Computed values

A Si dopant on a Ge site (SiGe) in Ir₂LaGe [No. 141] (dopant: Si, 12.5%) was studied in PBEsol, where its density of states within about 0.4 eV of the Fermi level equals 0.419 states/eV per atom.